* oxygen vacancy near the a-La<sub>2</sub>O<sub>3</sub>/a-HfO<sub>2</sub> interface, distance to interface 2 = 2.2 Å, in a-HfO<sub>2</sub>, Hf coordination number 4: HISS (remark: one site in one model; the same calculation in HSE06 missed its lab check) effective correlation energy U_eff at charge state 0 0.85 eV, effective correlation energy U_eff at charge state -1 0.02 eV
* an O vacancy near the interface of SiO2 on the polar faces of 4H-SiC (model 3), 1.1 Å into the amorphous SiO2 from interface 1, the Si face, (0001), of 4H-SiC against SiO2, at a site bonded to 2 Si: TASK (remark: one site in one model; the same calculation in HSE06 missed its lab check) effective correlation energy U_eff at charge state +1 -0.15 eV, effective correlation energy U_eff at charge state 0 3.29 eV
* interstitial O near the interface of a-SiO<sub>2</sub> on a-InGaZnO<sub>4</sub> (interface model 2), within amorphous SiO<sub>2</sub>, 0.4 Å off interface 2, attached to 2 O in charge state q = +2, to 1 Si and 2 Zn in charge state q = -2: HISS (remark: one site in one model; includes a wider rearrangement of the stack; the defect moves or rebonds away from this site; not converged with the cell's size; the same calculation in HSE06 missed its lab check) effective correlation energy U_eff at charge state -1 0.39 eV
* oxygen interstitial (O_i) in amorphous In-Ga oxide with In:Ga = 2:1, where the defect of charge 0 is a peroxide species, first O coordinated to Ga at 1.92 Å and In at 2.18 Å, second to In at 2.15 and 2.26 Å: DD-PBE0 (remark: a learned potential made the glass; not checked against measurements, and a related check on crystals missed; a single hole may be bound too weakly; one site in one model) effective U of the defect -0.94 eV
* interface-adjacent O interstitial in the Al<sub>2</sub>SiO<sub>5</sub>/GaN(0001) heterostructure, 1.3 Å into a-Al<sub>2</sub>SiO<sub>5</sub>, interface 2 = N-face (000-1) GaN in contact with Al<sub>2</sub>SiO<sub>5</sub>, 2 Al + 1 Si bonding in the +2 charge state, 3 Al bonding in the -2 charge state: HSE06 (remark: one site in one model; the defect moves or rebonds away from this site; its depth differs with its charge; this method missed its lab check) effective correlation energy U_eff at charge state 0 2.58 eV
* interstitial O atom in the vicinity of the a-Al<sub>2</sub>O<sub>3</sub>/a-InGaZnO<sub>4</sub> interface, interface 2, 6.0 Å deep in a-InGaZnO<sub>4</sub>, charge +2 bonded to 2 O, charge -2 bonded to 1 Ga + 3 In + 1 Zn: r²SCAN (remark: one site in one model; includes a wider rearrangement of the stack; the defect moves or rebonds away from this site; not converged with the cell's size; the same calculation in HSE06 missed its lab check) effective correlation energy U_eff at charge state +1 0.02 eV, effective correlation energy U_eff at charge state -1 -0.65 eV
* O vacancy near the amorphous SiO<sub>2</sub>/β-Ga<sub>2</sub>O<sub>3</sub>(-201) interface, distance to interface 2 = 4.2 Å, in a-SiO<sub>2</sub>, Si coordination number 2: HISS (remark: one site in one model; the same calculation in HSE06 missed its lab check) effective correlation energy U_eff at charge state +1 0.54 eV
* single N-for-O substitution in an amorphous oxide with cation composition In:Ga:Zn = 3:1:2, originally fourfold-coordinated O site, 1.93 Å to Zn, 2.17 Å to In, 2.22 Å to Zn, 2.26 Å to In: r²SCAN (remark: a learned potential made the glass; not checked against measurements, and a related check on crystals missed; a single hole may be bound too weakly; one site in one model; includes a lasting rearrangement of the glass) effective U of the defect 0.28 eV
* interstitial nitrogen near the Si(001)/SiO<sub>2</sub> interface (model 2), depth 1.3 Å in Si (interface 1), bonded to 3 Si in charge state +1 and to 3 Si in charge state -1: HISS (remark: one site in one model; includes a wider rearrangement of the stack; the defect moves or rebonds away from this site; the same calculation in HSE06 missed its lab check) effective correlation energy U_eff at charge state 0 0.08 eV